Compound, Symmetry, Case, Functional, Surface energy [J/m²]
Ca2Ni2O5, Pbam, (010) surface, DFT (r2SCAN), 0.88
LiCuTe, F-43m, (100) surface, r2SCAN+rVV10, 0.77
Nb15Al3Sn2, R32, (0001) surface, DFT (r2SCAN), 1.95
VSCl, C2/m, (401) surface, r2SCAN+rVV10, 0.25